We ran WC on KLaI4 (P4/mmm) and found that its hole conductivity effective mass (directional harmonic mean) is 0.674 m₀. We ran HSE06 on SrO2 (I4/mmm) (pressurized to 3 GPa) (remark: doubtful) and found that its hole conductivity effective mass (directional harmonic mean) is 2.290 m₀.